DFT results

Compound & Space group & Case & Method & Remark & Result \\
\hline
F occupying the oxygen site in underdense a-InGaZnO$_4$ (ρ = 5.53 g cm⁻³) & - & threefold O site in the pristine host with Ga at 1.85 Å and Zn at 1.87 and 1.97 Å, E$_F$ = E$_C$, ½F$_2$ and ½O$_2$ as references & DD-PBE0 & a learned potential made the glass; not checked against measurements; one site in one model; includes a lasting rearrangement of the glass & E^f (q = -1) -0.04 eV \\
the gas-phase dissociative electron attachment e⁻ + PO2(OH) → PO(OH)⁻ + O & - & - & B2GP-PLYP-D3(BJ)//ωB97X-D3(BJ) & not checked against measurements & thermodynamic energy threshold E$_{thr}$ at 0 K 4.59 eV \\
CHC* adlayer on TiSi(210) (Si termination, b < c < a) & - & 0.97 nm² of surface per periodic cell & RPBE//rev-vdW-DF2 & not checked against measurements; the surface itself rearranges; at best metastable in rev-vdW-DF2 & adsorbate formation energy averaged over the layer, 10.3 nm⁻², with chemical potentials set by CH$_4$(g) and H$_2$(g) 4.30 eV \\
clean Ru(0001) & - & triethylaluminium adsorbed on a full inhibitor layer of aniline (bound by aniline → C6H6N* + ½ H2; 1.9 per nm²), 10 Pa gas pressure, 1.57 nm² cell & transition-state theory on r2SCAN+rVV10 & not checked against measurements; with estimated vibrations & log10 θ$_{mol}$,eq (fractional, non-reactive) at 250 °C 0.0 \\
H atom transfer from adsorbed CHCCHCO to the Si-terminated CoSi$_2$(111) surface, leaving CCCHCO* & - & - & harmonic transition-state theory on rev-vdW-DF2 & this method missed its lab check on barriers & log10 of the forward rate constant in s⁻¹ at 200 °C -0.4; log10 of the forward rate constant in s⁻¹ at 300 °C 2.2; log10 of the forward rate constant in s⁻¹ at 400 °C 3.9; log10(k$_{rev}$/s⁻¹) at 300 °C, per site at unit coverages 7.2; reactive sticking coefficient at 300 °C (log10) 0.0 \\
NiSi & Pnma & randomly placed interstitial N atoms, 3.1 per 100 lattice sites & LDA on PBEsol geometries & a cell changed shape, which a film might not allow & N(E$_F$) 0.29 states/(eV atom) \\
rhombohedral LaAlO3 & R-3c & Au on Al's site & HSE06 & this charge state isn't settled & nearest-neighbour Au–O distance, charge state -2 1.96 Å; displacement of Au from the lattice site in charge state -2 0.86 Å \\
amorphous InGaZnO_x (In/Ga/Zn molar ratio 2/1/3) & - & O atom (neighbours Ga at 1.81 Å (which has 3 O), Ga at 1.83 Å (4 O), In at 2.18 Å (6 O); 3.02 Å from the defect) at an O vacancy (charge +1; the missing O was bonded to 1 Ga and 3 Zn; nearest metals Ga at 1.8 Å, Zn at 1.9 Å, Zn at 2.4 Å, Zn at 2.4 Å and Zn at 3.3 Å) & LAK on r2SCAN geometries & not checked against measurements; a learned potential made the glass; it may ionize in a larger cell; this form is never the stable one in HSE06 & ¹⁷O Fermi contact term -22.3 MHz; principal ¹⁷O hyperfine coupling constant of smallest magnitude -12.3 MHz; ¹⁷O hyperfine principal value (intermediate in magnitude) -12.7 MHz; largest-magnitude principal value of the ¹⁷O hyperfine tensor -42.0 MHz \\